Crystal  Case  Theory  Remark  Result
O vacancy with 2 N in place of 2 O beside it near the interface of amorphous HfO2 on amorphous In3GaZn2O8  0.5 Å into the amorphous In3GaZn2O8 from interface 1  r2SCAN  one site in one model; one charge is only metastable; the glass itself may hold the carrier; the same calculation in HSE06 missed its lab check  (0/-1) charge transition level above the a-In3GaZn2O8 VBM 1.45 eV; (0/-2) charge transition level above the a-In3GaZn2O8 VBM 1.37 eV; (-1/-2) charge transition level above the a-In3GaZn2O8 VBM 1.29 eV
V_O with 2 added H near the a-Al2O3/a-In3GaZn2O8 interface  2.6 Å into the amorphous In3GaZn2O8 from interface 1  TASK  one site in one model; a metastable level in HSE06; the glass itself may hold the carrier; the passivant doesn't stay bonded at the defect; the defect moves or rebonds away from this site; includes a wider rearrangement of the stack; an unsure charge correction; the same calculation in HSE06 missed its lab check  (+4/+3) charge transition level above the a-In3GaZn2O8 VBM 0.37 eV